Computed values

isolated neutral P–Ar diatomic system, lowest electronic state found, interaction energy divided by the bare nuclear Coulomb repulsion / scalar-relativistic r²SCAN (remark: not checked against measurements) / screening function χ at an internuclear separation of 1 Å 0.0213 / screening function χ at an internuclear separation of 1.1 Å 0.0153 / screening function χ at an internuclear separation of 1.2 Å 0.0108 / screening function χ at an internuclear separation of 1.3 Å 0.00767 / screening function χ at an internuclear separation of 1.4 Å 0.00548 / screening function χ at an internuclear separation of 1.5 Å 0.00397
isolated neutral Be–Y diatomic system, lowest electronic state found, interaction energy divided by the bare nuclear Coulomb repulsion / scalar-relativistic r²SCAN (remark: not checked against measurements) / screening function χ at an internuclear separation of 0.35 Å 0.153 / screening function χ at an internuclear separation of 0.4 Å 0.125 / screening function χ at an internuclear separation of 0.45 Å 0.102 / screening function χ at an internuclear separation of 0.5 Å 0.0846 / screening function χ at an internuclear separation of 0.6 Å 0.0599 / screening function χ at an internuclear separation of 0.7 Å 0.0441